Simulation summary

| compound | system | functional | remark | result |
|---|---|---|---|---|
| clean TiN(100) | reaction SiMe3(NMe2) → SiMe3* + NMe2* (dissociative adsorption), 1.16 nm² cell | r²SCAN+rVV10 | not checked against measurements; its electronic state is in doubt | adsorption energy before reaction, E(adsorbed) − E(separated) -1.21 eV |
| H-terminated Si(111) (one H per surface Si atom) | etch step (*Si)3Si• + NF3(g) → (*Si)3SiF + NF2(g) (the dangling bond taking F from NF3), 1.15 nm² cell | HSE06-D3(BJ)//r²SCAN+rVV10 with a ωB97M-V cluster correction | not checked against measurements | E_ads = E(surface + reactant) − E(surface) − E(reactant) -0.12 eV; energy of the separated products relative to the separated reactants -3.31 eV; ΔE (separated reactants → adsorbed products) -3.43 eV; energy required to desorb the volatile reaction product 0.12 eV |